First-principles data

Q: What does DFT (r2SCAN) give for MgScTi (P3m1) (remark: without LO-TO splitting)?
A: The highest Γ-point phonon frequency is 251 cm^-1.

Q: What does PET-MAD-S 1.6 (machine-learned potential) give for tetragonal Ga4AlN5 (I-4m2, No. 119) (remark: without LO-TO splitting)?
A: The highest Γ-point phonon frequency is 775 cm^-1.

Q: What does DFT (PBEsol) give for hexagonal NaLuO2 (P6_3/mmc, No. 194) (+1% [1-100] uniaxial strain) (remark: without LO-TO splitting)?
A: The highest Γ-point phonon frequency is 501 cm^-1.

Q: What does DFT (r2SCAN) give for cubic MoNiAl2 (Fm-3m, No. 225) ((001) in-plane biaxial strain of +2%) (remark: without LO-TO splitting)?
A: The highest Γ-point phonon frequency is 328 cm^-1.